| compound | system | theory | remark | result |
|---|---|---|---|---|
| Sb-for-W substitution in amorphous W2C | site average | DFT-r2SCAN | not checked against measurements; a learned potential made the glass; only 1 site gave a value; sites were chosen for an easy hop of the host's atom | activation barrier for a jump into an adjacent vacant W site 0.86 eV; activation energy offset from tungsten self-diffusion by vacancy hopping (migration energy difference minus vacancy binding energy) 0.53 eV |
| Bi-for-W substitution in amorphous W50Si20N30 | site average | DFT-r2SCAN | not checked against measurements; a learned potential made the glass; other atoms move most in some hops; only 1 site gave a value; sites were chosen for an easy hop of the host's atom | activation barrier for a jump into an adjacent vacant W site 1.31 eV |